Simulation summary

## 4H-SiC (11-20) surface with all dangling bonds capped by H, neutral N atom on C's site, 1.07 nm² surface cell
RPBE//r2SCAN+rVV10 results
remark: r2SCAN+rVV10 missed its lab check; may include the trapping of the dopant's carrier
segregation energy from the fifth atomic layer to the top atomic layer (negative if favourable): 0.27 eV
relative energy of the impurity in the third vs. the fifth atomic layer (negative if the third is more stable): 0.04 eV
segregation energy from the fifth atomic layer to the fourth atomic layer (negative if favourable): 0.00 eV
segregation energy from the fifth atomic layer to the top atomic layer, with that site's H gone to the gas as ½ H2 (negative if favourable): -1.67 eV

## 4H-SiC (11-20) surface with all dangling bonds capped by H, neutral P atom on Si's site, 1.07 nm² surface cell
rev-vdW-DF2//r2SCAN+rVV10 results
remark: r2SCAN+rVV10 missed its lab check
segregation energy from the fifth atomic layer to the top atomic layer (negative if favourable): -0.05 eV
segregation energy from the fifth atomic layer to the second atomic layer (negative if favourable): 0.01 eV
relative energy of the impurity in the third vs. the fifth atomic layer (negative if the third is more stable): 0.02 eV
segregation energy from the fifth atomic layer to the fourth atomic layer (negative if favourable): -0.01 eV
segregation energy from the fifth atomic layer to the top atomic layer, with that site's H gone to the gas as ½ H2 (negative if favourable): -1.56 eV

## H-covered 4H-SiC(11-20), neutral B atom on C's site, 1.07 nm² cell
RPBE//r2SCAN+rVV10 results
remark: r2SCAN+rVV10 missed its lab check
segregation energy from the fifth atomic layer to the top atomic layer (negative if favourable): -0.11 eV
segregation energy from the fifth atomic layer to the second atomic layer (negative if favourable): -0.01 eV
relative energy of the impurity in the third vs. the fifth atomic layer (negative if the third is more stable): 0.01 eV
segregation energy from the fifth atomic layer to the fourth atomic layer (negative if favourable): -0.01 eV
segregation energy from the fifth atomic layer to the top atomic layer, with that site's H gone to the gas as ½ H2 (negative if favourable): 0.26 eV

## H-covered 4H-SiC(11-20), neutral Sn atom on Si's site, 1.07 nm² cell
r2SCAN+rVV10 results
remark: this method missed its lab check
segregation energy from the fifth atomic layer to the top atomic layer (negative if favourable): -0.77 eV
segregation energy from the fifth atomic layer to the second atomic layer (negative if favourable): -0.22 eV
segregation energy from the fifth atomic layer to the third atomic layer (negative if favourable): -0.07 eV
segregation energy from the fifth atomic layer to the fourth atomic layer (negative if favourable): -0.01 eV

## clean GaN(11-20), neutral Zn atom on Ga's site, 1.14 nm² cell
RPBE//r2SCAN+rVV10 results
remark: r2SCAN+rVV10 missed its lab check; may include the trapping of the dopant's carrier
segregation energy from the fifth atomic layer to the top atomic layer (negative if favourable): -0.52 eV
segregation energy from the fifth atomic layer to the second atomic layer (negative if favourable): 0.01 eV
relative energy of the impurity in the third vs. the fifth atomic layer (negative if the third is more stable): -0.07 eV
segregation energy from the fifth atomic layer to the fourth atomic layer (negative if favourable): 0.15 eV

## bare (11-20) face of AlN, neutral Y atom on Al's site, 1.07 nm² supercell
r2SCAN+rVV10 results
remark: this method missed its lab check
segregation energy from the fifth atomic layer to the top atomic layer (negative if favourable): -2.54 eV
segregation energy from the fifth atomic layer to the second atomic layer (negative if favourable): -0.39 eV
segregation energy from the fifth atomic layer to the third atomic layer (negative if favourable): -0.23 eV
segregation energy from the fifth atomic layer to the fourth atomic layer (negative if favourable): 0.04 eV